Calculations on Pr2Mn4Si3Ge (Amm2) with MS1 (remark: doubtful: it includes the strain energy of another functional's geometry) yield an energy of mixing from PrMn2Si2 and PrMn2Ge2 in the I4/mmm structure of 0.028 meV/atom.